First-principles data

## pyridine adsorbed on bare 4H-SiC(11-20), associative (non-dissociative) adsorption at 0.93 nm⁻²
r2SCAN+rVV10 results
shortest bond length between an C atom of the adsorbate and an Si atom of the surface: 1.92 Å
shortest bond length between an N atom of the adsorbate and an Si atom of the surface: 1.76 Å
shortest bond length between adsorbate C and surface C: 1.61 Å
largest Δd(C-C) on adsorption: 0.173 Å
largest C-N bond length change, adsorbed minus free molecule: 0.157 Å
largest C-H bond length change, adsorbed minus free molecule: 0.012 Å

## cyclo[C(CHCH2)CHCHCHCH] adsorbed on Ru/Si-terminated CsCl-type RuSi(110) precovered with 14.4 Si per nm², surface cell area 0.97 nm²
rev-vdW-DF2 results
remark: the surface itself rearranges; the layer rearranges into a higher form than its reference, and a lower one may exist
closest C(ads)–Si(surf) contact: 1.92 Å
longest C-C bond length in the adsorbate: 1.55 Å

## adsorbed CH3CHCH2 on the Si-terminated (111) surface of CoSi2 at a preadsorbed Si coverage of 16.1 atoms nm⁻², surface cell area 1.12 nm²
rev-vdW-DF2 results
closest C(ads)–Si(surf) contact: 1.95 Å
r(C–H) within the adsorbate: 1.10 Å
longest C-C bond length in the adsorbate: 1.56 Å

## CHCCC adsorbate on a Sc/Si-terminated ScSi(010) slab (bulk axes c < a < b)
rev-vdW-DF2 results
closest C(ads)–Si(surf) contact: 1.93 Å
closest C(ads)–Sc(surf) contact: 2.19 Å
longest C-C bond length in the adsorbate: 1.41 Å
r(C–H) within the adsorbate: 1.09 Å